1. the reaction Al(CH3)2Cl* → Al(CH3)2* + Cl* on Al-terminated Al3Ta(110) precovered with 7.2 Br per nm², 1.4 nm² cell: rev-vdW-DF2 (remark: this method missed its lab check on clean surfaces' barriers; the surface itself rearranges; the layer rearranges into a lower form than its reference; the layer has a lower arrangement that the search missed; counts from the reactant's rearranged layer; may include a further rebuilding of the surface) forward activation barrier from the adsorbed reactant 0.61 eV
2. reaction Cu(Me-amd)* → Cu(CH3NC(CH2)NCH3)* + H* on Al/Cu-terminated θ-CuAl2(101), Me-amd: N,N'-dimethylacetamidinate: rev-vdW-DF2 (remark: this method missed its lab check) forward activation barrier from the adsorbed reactant 1.43 eV, Ea,app (from the gas-phase reactant) -3.34 eV
3. *CHOH → *COH + *H on NiAl(100) (Al-terminated): rev-vdW-DF2 (remark: this method missed its lab check) forward activation barrier from the adsorbed reactant 1.37 eV
4. reaction Ir(CH2CHCHCH2)(Cp)* → Ir(CH2CHCCH2)(Cp)* + H* on Ir(211) precovered with 1.6 (Cp) per nm², 1.82 nm² cell: optB88-vdW//rev-vdW-DF2 (remark: the same calculation in rev-vdW-DF2 missed its lab check on clean surfaces' barriers) forward activation barrier from the adsorbed reactant 0.92 eV, Ea,app (from the gas-phase reactant) -2.94 eV